DFT results

r2SCAN run on orthorhombic Y₃ZrN₄ [Cmmm], (010) facet finished: surface energy σ = 1.25 J/m^2
r2SCAN run on tetragonal In₂GaAs₃ [I4̄m2], (001) facet finished: surface energy σ = 0.75 J/m^2
r2SCAN run on orthorhombic ScCoSn [Pnma], (201) facet finished: surface energy σ = 1.44 J/m^2
r2SCAN run on triclinic Sr₆Nb₂O₁₁ [P1], (001) facet finished: surface energy σ = 1.00 J/m^2
r2SCAN run on orthorhombic Y₃Ni₆Zn₅ [Immm], (010) facet, non-spin-polarized finished: surface energy σ = 1.45 J/m^2
r2SCAN run on monoclinic Hf₃ZrN₂ [C2/m], (112) facet finished: surface energy σ = 1.78 J/m^2
r2SCAN run on tetragonal Cu₂BeSnS₄ [I4̄], (123) facet (remark: may be polar) finished: surface energy σ = 0.58 J/m^2
r2SCAN run on AlTi₃N₂ MAX phase, (202̄1) facet finished: surface energy σ = 1.91 J/m^2
r²SCAN+rVV10 run on monoclinic Ba₄Sn₂Bi₅ [P2/m], (100) facet finished: surface energy σ = 0.52 J/m^2
r2SCAN run on Fe6ZnInN2 [R-3m], (0001) surface finished: surface energy σ = 1.50 J/m^2
r2SCAN run on cubic Mg₃InN [Pm3̄m], (211) facet finished: surface energy σ = 1.08 J/m^2
r²SCAN+rVV10 run on half-Heusler TiPtSn, (111) facet finished: surface energy σ = 1.87 J/m^2
r2SCAN run on orthorhombic BaPd₂Bi [Pmmn], (001) facet finished: surface energy σ = 0.49 J/m^2
r²SCAN+rVV10 run on rhombohedral Hg₂TeS [R3m], (112̄3) facet finished: surface energy σ = 0.29 J/m^2
r2SCAN run on wurtzite boron phosphide, (112̄0) facet finished: surface energy σ = 1.73 J/m^2
r2SCAN run on monoclinic Y₂MoO₆, (221) facet finished: surface energy σ = 0.93 J/m^2